AgCd2GaO4 in Pmn21 was studied in r2SCAN+D4, where its E_form equals -1.29 eV atom⁻¹.

Y2CoRu3P4 in C222 (-1% (001) biaxial strain) was studied in r²SCAN, where its cell parameter a equals 5.544 Å, its lattice parameter b equals 9.512 Å, its unit-cell parameter c equals 5.628 Å, its density ρ equals 7.428 g/cc, its ⟨d_NN⟩ equals 2.436 Å and its minimum first-shell coordination distance d_min of Co equals 2.284 Å.

wurtzite MgTe was studied in PBEsol, where its mean phonon thermal conductivity κ_ph at a temperature of 300 K equals 8.599 W/mK, its phonon thermal conductivity perpendicular to the c-axis at 300 K equals 8.150 W/mK, its c-axis lattice thermal conductivity at 300 K equals 9.497 W/mK and its Tr(κ_L)/3 at 300 K with zero isotopic mass variance equals 8.838 W/mK.

ordered Zr0.5Ti0.5N in Pmmn was studied in PET-OMAD-S (machine-learned potential) (remark: without LO-TO splitting), where its highest Γ-point phonon frequency equals 557 cm^-1.

Ta3NbMo3Pt in Pmmm was studied in HSE06, where its average volume per atom equals 16.5 Å^3/atom.

ZrSiC2 in R3m was studied in r2SCAN+SOC, where its average volume per atom equals 13.3 Å^3/atom.

ScZrTaO6 in P42nm (-1.2% (001) biaxial strain) was studied in r2SCAN+rVV10, where its average volume per atom equals 11.9 Å^3/atom.

Within vdW-DF2, Ni2AgAl3 in P4/mmm is found to have a c-axis resistivity–mean free path product of 9.253 10⁻¹⁶ Ω m².

Within PBEsol, WRu2Ga in Fm-3m (remark: without LO-TO splitting) is found to have a highest Γ-point phonon frequency of 205 cm^-1.

Within HSE06, GeN in Pnnm is found to have an average volume per atom of 14.5 Å^3/atom.

Li2LaGaO4 in I-42m (on the lattice of Li2LaAlO4) was studied in r²SCAN, where its ⟨d_NN⟩ equals 1.944 Å and its Ga-site bond length averaged over the 4 nearest neighbours equals 1.846 Å.

Ti2FeIr2PdAl2 in P-4m2 (-1% (001) biaxial strain) was studied in AM05, where its total magnetic moment per atom equals 0.07 Bohr magnetons per atom.

HfMoSn2S8 in C2/m (-0.75% (010) biaxial strain) was studied in PBEsol (remark: without LO-TO splitting), where its highest Γ-point phonon frequency equals 338 cm^-1.

YGaO2Se in P4mm was studied in r²SCAN, where its density ρ equals 5.476 g/cc, its ⟨d_NN⟩ equals 2.124 Å, its cell parameter a equals 3.764 Å, its unit-cell parameter c equals 5.771 Å and its mean radius of the first coordination shell around the selenium site equals 2.364 Å.

Within LDA, N in P63/mmc is found to have an average volume per atom of 17.9 Å^3/atom.

Within MACE-MPA-0 (machine-learned potential), MgGa4 in I4/m is found to have an E_form of -0.07 eV atom⁻¹.

Within HSE06, VTiSiC3 in P3m1 (external pressure of 6 GPa) is found to have a wavenumber of the lowest-lying optical phonon at the Brillouin zone centre (negative if imaginary) of 107.5 cm^-1.

LiH3S2 in C2/m was studied in rVV10, where its G_VRH equals 3.90 GPa, its Young's modulus E in the Hill approximation equals 10.65 GPa, its highest zone-center phonon frequency of the computed cell equals 2550 cm^-1 and its Poisson's ratio from the Hill-averaged bulk and shear moduli equals 0.366.

Ge2MnSe4 in R-3m (external pressure of 1 GPa) was studied in r²SCAN, where its total magnetic moment per atom equals 0.52 Bohr magnetons per atom.

ordered GeS0.6Se0.4 in Immm was studied in r²SCAN (remark: doubtful: it includes the strain energy of another functional's geometry), where its E_form equals -0.15 eV atom⁻¹.

ZnIr2Sn2 in P-3m1 (fixed MgIr2Sn2 cell) was studied in PBEsol, where its wavenumber of the lowest-lying optical phonon at the Brillouin zone centre (negative if imaginary) equals 64.99 cm^-1.

Within PET-OMat-S+D3(BJ) (machine-learned potential), Cs2Na2HgSb2 in R-3m is found to have an average volume per atom of 43.6 Å^3/atom.

Sc3InY2N6 in P3m1 was studied in PBEsol, where its Debye temperature (elastic) equals 663.5 K.

Ti2ZnN in P63/mmc (-1% (0001) biaxial strain) was studied in PBEsol, where its wavenumber of the lowest-lying optical phonon at the Brillouin zone centre (negative if imaginary) equals 84.09 cm^-1.

Within LAK, Sr4In6O12Te in I-43m (remark: doubtful: it includes the strain energy of another functional's geometry) is found to have an E_form of -2.14 eV atom⁻¹.

LiCu2SbS4 in I-42m was studied in PBEsol, where its second-order elastic constant C44 equals 28.99 GPa, its Poisson's ratio from the Hill-averaged bulk and shear moduli equals 0.334, its aggregate compressional wave velocity V_P equals 4.652 km s⁻¹, its speed of sound (shear waves, polycrystal) equals 2.323 km s⁻¹ and its Debye temperature (elastic) equals 287.5 K.

Within LDA+U, YMgZnAl in F-43m (external pressure of 1.5 GPa) is found to have an average volume per atom of 18.8 Å^3/atom.

Within M06, ordered ZnS0.8Te0.2 in R3m (external pressure of 3 GPa) is found to have a computed E_gap of 1.77 eV.

Within PBEsol, Zn4SSeTe2 in I-42m is found to have a wavenumber of the lowest-lying optical phonon at the Brillouin zone centre (negative if imaginary) of 62.41 cm^-1.

Within LDA, Sn4Si3C in P3m1 (+2.25% (0001) biaxial strain) (remark: without LO-TO splitting) is found to have a highest Γ-point phonon frequency of 543 cm^-1.

Within rVV10, GeBi2Te4 in R-3m is found to have an E_form of -0.19 eV atom⁻¹. Experiment gives it a formation enthalpy of -114 kJ/mol.

Mg2Cd2Zn2Te5S in C2 was studied in r2SCAN+D4, where its harmonic mean of the directional hole effective masses equals 0.342 m_e.